| compound | space group | case | method | remark | result | observed |
|---|---|---|---|---|---|---|
| ZrVSi2 | Pmmm | on the lattice of ZrHfSi2 | GGA-PBEsol | - | density of states within about 0.2 eV of the Fermi level 0.834 states/eV per atom; mean Fermi velocity 3.454 10⁵ m/s | - |
| ZrSnS4 | - | 2D form, uniaxial ΔL/L0 = +1.5% along the in-plane direction orthogonal to a shortest lattice vector | GGA-PBEsol | without LO-TO splitting | highest zone-center phonon frequency 343 cm-1 | - |
| MgCu2O3 | P4mm | 12 GPa | LDA | doubtful | density of states within about 0.4 eV of the Fermi level 0.486 states/eV per atom | - |
| hcp Al | - | - | LDA | without LO-TO splitting | highest zone-center phonon frequency 328 cm-1 | - |
| PbSeO3 | - | 2D form, strained -1.5% along both in-plane axes | WC | - | ionization energy 5.97 eV | - |
| Fe3Pd2 | I4/mmm | in the unit cell of Fe3Ni2 | GGA-PBEsol | - | mean distance to the nearest neighbour 2.383 Å; mean distance from the Pd site to its 14 nearest neighbours 2.610 Å | - |
| Sc2AlIn3N6 | C2/m | - | LDA | - | volume 11.2 Å³/atom | - |
| ScAl2BP4 | P3m1 | - | PET-MAD-S 1.6 (machine-learned potential) | - | formation energy -0.48 eV/atom | - |
| MgBe2H6 | C222 | - | LDA | - | calculated smallest direct gap 5.182 eV | - |
| GeSi4C | P3m1 | - | LDA | doubtful: it includes the strain energy of another functional's geometry | formation energy 0.32 eV/atom | - |
| Li2TaVO6 | R3 | +3% axial strain in the [0001] direction | GGA-PBE | - | volume 10.5 Å³/atom | - |
| WN2 | P63/mmc | +1.2% axial strain in the [0001] direction | GGA-PBE | - | lattice constant a 2.926 Å; lattice constant c 7.888 Å; density 12.03 g/cm³; mean distance to the nearest neighbour 1.648 Å; shortest distance from W to its first shell of neighbours 2.109 Å; longest distance from W to its first shell of neighbours 2.109 Å | unstrained WN2 (hexagonal): density 7700 kg/m³ |
| Re3Mn3Sn2 | Pm | - | GGA-PBE | - | density of states within about 0.2 eV of the Fermi level 0.680 states/eV per atom; spin polarisation near the Fermi level -6.21 %; largest spin moment on one atom 3.072 μB | - |
| Pt8In2As | P4/mmm | - | rev-vdW-DF2 | doubtful: it includes the strain energy of another functional's geometry | formation energy -0.29 eV/atom | - |
| Ni2AsI | - | 2D form | rSCAN | - | net magnetic moment 0.45 μB/atom | - |
| NdAu2Sn2 | I4/mmm | - | GGA-PBEsol | - | formation energy -0.53 eV/atom | - |